First-principles data

alpha-MnMoO<sub>4</sub>
functional: r²SCAN+U, with HSE06's ε∞
highest vibration at Γ, with the longitudinal shift: 992 cm⁻¹
largest principal refractive index: 1.97

CoMnV<sub>4</sub>O<sub>12</sub> (#5)
functional: r²SCAN+U, with HSE06's ε∞
highest vibration at Γ, with the longitudinal shift: 1024 cm⁻¹
static birefringence: 0.571

Gd<sub>2</sub>Mo<sub>3</sub>O<sub>12</sub> (#15)
functional: r²SCAN+U+rVV10, with HSE06's ε∞
highest vibration at Γ, with the longitudinal shift: 965 cm⁻¹
static birefringence: 0.579

SnVO<sub>4</sub> (#109)
functional: r²SCAN+U, with HSE06's ε∞
highest vibration at Γ, with the longitudinal shift: 810 cm⁻¹
largest principal refractive index: 2.36

galaxite (MnAl<sub>2</sub>O<sub>4</sub>)
functional: r²SCAN+U, with HSE06's ε∞
highest vibration at Γ, with the longitudinal shift: 815 cm⁻¹
polar coupling factor 1/ε∞ − 1/ε0: 0.194

MgMo2O4 (Fd-3m)
functional: r²SCAN+U+rVV10, with HSE06's ε∞
highest vibration at Γ, with the longitudinal shift: 658 cm⁻¹
largest principal refractive index: 2.23

PbNi<sub>2</sub>V<sub>2</sub>O<sub>8</sub> (#110)
functional: r²SCAN, with HSE06's ε∞
highest vibration at Γ, with the longitudinal shift: 895 cm⁻¹

Sr<sub>2</sub>CoO<sub>3</sub> (#71)
functional: r²SCAN+U+rVV10, with HSE06's ε∞
highest vibration at Γ, with the longitudinal shift: 676 cm⁻¹

MgFeO(BO3) (Pnma)
functional: r²SCAN+U, with HSE06's ε∞
highest vibration at Γ, with the longitudinal shift: 1469 cm⁻¹
polar coupling factor 1/ε∞ − 1/ε0: 0.1901

AgV<sub>2</sub>O<sub>6</sub> (#2)
functional: r²SCAN, with HSE06's ε∞
highest vibration at Γ, with the longitudinal shift: 932 cm⁻¹
largest principal refractive index: 2.94

Zr<sub>15</sub>VO<sub>32</sub> (#1)
functional: r²SCAN+U, with HSE06's ε∞
highest vibration at Γ, with the longitudinal shift: 820 cm⁻¹
static birefringence: 0.593

TlMnF4 (C2/c)
functional: r²SCAN+U, with HSE06's ε∞
highest vibration at Γ, with the longitudinal shift: 674 cm⁻¹
static birefringence: 1.08

SrFeSbO<sub>5</sub> (#15)
functional: r²SCAN, with HSE06's ε∞
highest vibration at Γ, with the longitudinal shift: 814 cm⁻¹
static birefringence: 0.7

Gd<sub>3</sub>GaS<sub>6</sub> (#36)
functional: r²SCAN, with HSE06's ε∞
highest vibration at Γ, with the longitudinal shift: 378 cm⁻¹

NiAlTeO<sub>6</sub> (#7)
functional: r²SCAN+U, with HSE06's ε∞
highest vibration at Γ, with the longitudinal shift: 816 cm⁻¹

Co<sub>3</sub>Al<sub>2</sub>Si<sub>3</sub>O<sub>12</sub> garnet
functional: r²SCAN+U, with HSE06's ε∞
highest vibration at Γ, with the longitudinal shift: 1039 cm⁻¹
polar coupling factor 1/ε∞ − 1/ε0: 0.237

Mg<sub>2</sub>VO<sub>3</sub> (#71)
functional: r²SCAN+U, with HSE06's ε∞
highest vibration at Γ, with the longitudinal shift: 702 cm⁻¹
largest principal refractive index: 1.97

ZrVO<sub>4</sub> (#13)
functional: r²SCAN+U, with HSE06's ε∞
highest vibration at Γ, with the longitudinal shift: 848 cm⁻¹
largest principal refractive index: 2.45

FeVSbO6 (P42nm)
functional: r²SCAN, with HSE06's ε∞
highest vibration at Γ, with the longitudinal shift: 812 cm⁻¹
largest principal refractive index: 2.41

CuCrO<sub>4</sub> (#63)
functional: r²SCAN+U, with HSE06's ε∞
highest vibration at Γ, with the longitudinal shift: 1055 cm⁻¹
static birefringence: 0.591

Ni5ZrO4(BO3)2 (Pmc21)
functional: r²SCAN+U, with HSE06's ε∞
highest vibration at Γ, with the longitudinal shift: 1341 cm⁻¹

Al<sub>3</sub>CrO<sub>6</sub> (#146)
functional: r²SCAN, with HSE06's ε∞
highest vibration at Γ, with the longitudinal shift: 862 cm⁻¹

Ba3Fe2WO9 (P63mc)
functional: r²SCAN+U, with HSE06's ε∞
highest vibration at Γ, with the longitudinal shift: 806 cm⁻¹

NiMnO<sub>2</sub>(OH) (#36)
functional: r²SCAN, with HSE06's ε∞
highest vibration at Γ, with the longitudinal shift: 3037 cm⁻¹

Li<sub>4</sub>NiFe<sub>3</sub>(PO<sub>4</sub>)<sub>4</sub> (#6)
functional: r²SCAN+U, with HSE06's ε∞
highest vibration at Γ, with the longitudinal shift: 1171 cm⁻¹
static birefringence: 0.133

CuV<sub>2</sub>O<sub>6</sub> (#2)
functional: r²SCAN+U, with HSE06's ε∞
highest vibration at Γ, with the longitudinal shift: 1017 cm⁻¹
static birefringence: 1.285

GeV<sub>3</sub>O<sub>9</sub> (#130)
functional: r²SCAN+U, with HSE06's ε∞
highest vibration at Γ, with the longitudinal shift: 1069 cm⁻¹
largest principal refractive index: 1.92

spinel Fe<sub>2</sub>GeO<sub>4</sub>
functional: r²SCAN+U, with PBEsol+U's ε∞
highest vibration at Γ, with the longitudinal shift: 743 cm⁻¹
width of negative permittivity between 770 and 1250 cm⁻¹: 0 cm⁻¹

TlCr(SO4)2 (C2/m)
functional: r²SCAN+U, with HSE06's ε∞
highest vibration at Γ, with the longitudinal shift: 1270 cm⁻¹

CaCoSi2O6 (C2/c)
functional: r²SCAN+U, with HSE06's ε∞
highest vibration at Γ, with the longitudinal shift: 1130 cm⁻¹
static birefringence: 0.389

Fe<sub>3</sub>CrV<sub>4</sub>O<sub>16</sub> (#5)
functional: r²SCAN+U, with HSE06's ε∞
highest vibration at Γ, with the longitudinal shift: 1050 cm⁻¹

Gd<sub>2</sub>O<sub>2</sub>Te (#139)
functional: r²SCAN, with HSE06's ε∞
highest vibration at Γ, with the longitudinal shift: 549 cm⁻¹
static birefringence: 1.37